{"compound": "hexagonal Na3Sb", "space_group": "P63/mmc", "system": "+0.75% biaxial strain in the (0001) plane", "method": "DFT (PBEsol)", "reciprocal of the direction-averaged inverse hole effective mass [m0]": 0.180, "E(ε) − E(0) [meV/atom]": 0.103, "average of the two in-plane principal stresses (tension taken as positive) [GPa]": 0.427}
{"compound": "MgCdZn2O4", "space_group": "#6", "system": "uniaxially strained by +1.2% along [010]", "method": "PET-OMAD-S (machine-learned potential)", "E(ε) − E(0) [meV/atom]": 0.538, "applied uniaxial stress (σ > 0 for tension) [GPa]": 1.102}
{"compound": "HfSiC2", "space_group": "#186", "method": "DFT (PBEsol)", "remark": "doubtful", "E_f [eV/atom]": 0.01}
{"compound": "Zr10AlGaSb6", "space_group": "#162", "method": "r2SCAN meta-GGA", "calculated E_gap [eV]": 0.00}
{"compound": "Si", "space_group": "C2/m", "system": "-0.8% biaxial strain in the (001) plane", "lab value": "unstrained Si (diamond, Fd-3m): highest zone-centre phonon = 519.5 cm⁻¹ (Raman)", "method": "GFN1-xTB (tight binding)", "remark": "without LO-TO splitting", "maximum zone-center phonon frequency (no LO-TO splitting) [cm^-1]": 468}
{"compound": "CsCl-type TiRu", "method": "DFT (PBEsol)", "density of states within about 0.2 eV of the Fermi energy [states/eV per atom]": 0.257, "⟨vF⟩ [10⁵ m/s]": 7.338, "ħω_p (directional average) [eV]": 5.007, "ρ0λ averaged over transport directions [10⁻¹⁶ Ω m²]": 14.28}
{"compound": "GaTaS2Se2", "space_group": "Pm", "method": "PBE+D3(BJ)", "V/N [Å^3/atom]": 22.0}
{"compound": "PtCu", "space_group": "#65", "system": "under an applied pressure of 12 GPa", "method": "MEAM (force field)", "enthalpy per atom referenced to the CsCl-type polymorph [meV/atom]": 30.86}
{"compound": "wurtzite BeS", "space_group": "P63mc", "system": "at 10 GPa", "method": "DFT (PBEsol)", "V/N [Å^3/atom]": 13.0}
{"compound": "FeCo7", "space_group": "#25", "method": "MACE-MPA-0 (machine-learned potential)", "lowest zone-centre optic mode frequency (negative when imaginary) [cm^-1]": 79.39}
{"compound": "TaWTe4", "space_group": "#187", "method": "rev-vdW-DF2", "V/N [Å^3/atom]": 26.5}
{"compound": "Mo3Fe3Ga2", "space_group": "#166", "method": "MACE-MPA-0 (machine-learned potential)", "remark": "without LO-TO splitting", "maximum zone-center phonon frequency (no LO-TO splitting) [cm^-1]": 224}
{"compound": "TaCoNiSi2", "space_group": "#119", "method": "DFT (PBEsol)", "density [g/cm³]": 9.434, "average nearest-neighbor distance [Å]": 2.327, "cell parameter a [Å]": 3.552, "c-axis lattice parameter [Å]": 9.896, "⟨dNN⟩ (Ta site, 16-fold coordination) [Å]": 2.903}
{"compound": "HfZrO4", "space_group": "#65", "system": "uniaxially strained by +2% along [100]", "method": "WC", "calculated lowest direct bandgap [eV]": 3.529}
{"compound": "AlNb2Mo3Co7", "space_group": "#160", "method": "DFT (PBEsol)", "E_f [eV/atom]": -0.15}
{"compound": "TiRh3", "space_group": "Pm-3m", "method": "MACE-MPA-0 (machine-learned potential)", "E_f [eV/atom]": -0.63}